[r2SCAN+rVV10] bare TiN(100) slab, reaction Mn(EtCp)2 → C14H17Mn* + H* (by C-H scission, on the surface's metal atoms; Mn(EtCp)2 = bis(ethylcyclopentadienyl)manganese), A = 1.16 nm² per cell (remark: crowded by its periodic images): dTS(C–H) of the bond cleaved in the reaction = 1.69 angstrom, lower bound for the imaginary normal-mode frequency of the first-order saddle point = 223 1/cm
[r2SCAN+rVV10] bare Ru(0001), H2 adsorbed on a full inhibitor layer of diethyl sulfide (bound by Et2S → C2H5S* + C2H5*; 2.5 per nm²), 1.57 nm² cell (remark: this method missed its lab check on layers' densities and losses; a bond of the adsorbed molecule is much longer than in the gas; the reference surface relaxed to a lower form): energy change on adsorption of the intact molecule (negative if bound) = -0.57 eV
[transition-state theory on rev-vdW-DF2//r2SCAN+rVV10] 2×1 reconstruction of Si(100) with one NH2 and one H coadsorbed on each dimer and NH2 at the same end of every dimer in a row, reaction Si-H* + HfCp(NMe2)3 → Si-Hf(C5H5)(NMe2)2* + HNMe2 (HfCp(NMe2)3 = (cyclopentadienyl)tris(dimethylamido)hafnium), 1.18 nm² periodic slab, gas held at 10 Pa (remark: this method missed its lab check on sticking probabilities; a lower path may exist; with estimated vibrations): log10 of the first-order rate constant for reaction of the adsorbed species, in s⁻¹, at 250 °C = 3.1
[transition-state theory on rev-vdW-DF2//r2SCAN+rVV10] amorphous SiO2 surface bearing 4.1 OH groups per nm², reaction O-H* + Ru(EtCp)2 → O-Ru(EtCp)* + EtCpH (Ru(EtCp)2 = bis(ethylcyclopentadienyl)ruthenium) at a full inhibitor layer of benzoic acid (bound by PhCOOH + OH* → C7H5O2* + H2O; 3.4 per nm²), less one molecule per cell,, 1.45 nm² periodic slab, gas held at 10 Pa (remark: not checked against measurements; one patch of a glass that a learned potential made; the slab has a lower form; with estimated vibrations): Arrhenius parameter Ea for the rate constant from the adsorbed state at 250 °C = 3.76 eV, log10 of the first-order rate constant for reaction of the adsorbed species, in s⁻¹, at 250 °C = -25.2, log10 kr (reverse reaction, kr in s⁻¹) at 250 °C = 7.0, log10 of the reactive sticking coefficient at 250 °C = -33.6